First-principles data

HgSnSeTe (P3m1, no. 156) by r2SCAN+rVV10 => density of states within about 0.2 eV of the Fermi level 0.218 states/eV per atom